Calculated properties

In2Pu (Cmmm) (under biaxial strain of +1.5% in the (100) plane) was studied in r2SCAN meta-GGA (remark: not the ground state; doubtful: it relaxed to a cell whose proportions differ from the given one's by over 8%), where its magnetization M equals 0.0 μB/atom.
Within HSE06 hybrid DFT, NiPt7 (Fm-3m) (uniaxial strain ε = -2% along [111]) is found to have a magnetization M of 0.5 μB/atom.
Within r2SCAN meta-GGA, Fe2Ni7 (P-62m) (+2.4% biaxial strain in the (10-10) plane) is found to have a magnetization M of 1.2 μB/atom.
C8H28F6N2O4V2 (P-1) (under 1 GPa) was studied in r²SCAN+rVV10, where its magnetization M equals 0.0 μB/atom.